DFT results

Calculations on TiCl4 adsorbed on fluorinated α-Al2O3(0001), with 5.1 terminal F and 5.1 bridging F per nm² (coverage 0.73 per nm², intact) with r2SCAN+rVV10 yield a d_min(Cl_ads-Al_surf) of 2.22 Å, a d_min(Ti_ads-F_surf) of 2.03 Å and a largest Ti-Cl bond length change upon adsorption of 0.358 Å.
Calculations on AlCl₃I on Al-terminated γ-TiAl(110) with rev-vdW-DF2 (remark: some starts fell apart, so it may be short-lived) yield a d_min(Cl–Al), adsorbate Cl to surface Al of 2.56 Å, a d_min(I–Al), adsorbate I to surface Al of 3.03 Å, a largest Al-Cl bond length inside the adsorbate of 2.20 Å and an Al–I bond length in the adsorbate of 2.59 Å.
With r2SCAN+rVV10, we obtain for Al(111) with adsorbed BCl₃ and no other surface species or termination layer (molecular adsorbate, areal density 0.91 nm⁻²) a d_min(Cl_ads-Al_surf) of 2.47 Å, a d_min(B_ads-Al_surf) of 2.22 Å and a largest B-Cl bond length change upon adsorption of 0.208 Å.
With rev-vdW-DF2, we obtain for Al(CH₃)₃Cl adsorbed on the Al-terminated Al₃Ta(110) surface a d_min(Cl–Al), adsorbate Cl to surface Al of 2.32 Å, a largest Al-C bond length inside the adsorbate of 2.02 Å and an Al–Cl bond length in the adsorbate of 2.46 Å.
Calculations on atomic Cl adsorbed on Al/Sc-terminated Al3Sc(111) precovered with 8.6 Cl per nm² (1.16 nm² cell) with rev-vdW-DF2 yield a d_min(Cl–Al), adsorbate Cl to surface Al of 2.28 Å and a d_min(Cl–Sc), adsorbate Cl to surface Sc of 2.59 Å.